Simulation summary

[DFT-HSE06] Y₂SiTe in I4₁/amd: net magnetic moment = 0.00 μB/atom
[r2SCAN+rVV10] MgTe₃O₈ in P4₂/m: net magnetic moment = 0.00 μB/atom
[DFT-PBEsol] Rb₃In₂Sb₂ in Immm: net magnetic moment = 0.00 μB/atom
[DFT-r2SCAN] Sc₂Ni₃B₆ in Cmmm: net magnetic moment = 0.00 μB/atom
[DFT-r2SCAN] Gd₃Ni₆Si₂ in Im3̄m: net magnetic moment = 0.00 μB/atom
[DFT-r2SCAN] MgB in R3̄m: net magnetic moment = 0.00 μB/atom
[DFT-r2SCAN] Dy₂Pd₂Ga in C2/c (remark: 4f moments left out): net magnetic moment = 0.00 μB/atom
[DFT-r2SCAN] Cr₂Mn₃Ga in P4/mmm: net magnetic moment = 0.82 μB/atom
[DFT-r2SCAN] TiNbB₂ in Amm2: net magnetic moment = 0.00 μB/atom
[DFT-r2SCAN] Ag₂Mg₂TeO₆ in C2/m: net magnetic moment = 0.00 μB/atom
[DFT-r2SCAN] Ca₃Al₂As₄ in C2/c: net magnetic moment = 0.00 μB/atom
[r2SCAN+rVV10] Ba₂ZnP₂ in Ibam: net magnetic moment = 0.00 μB/atom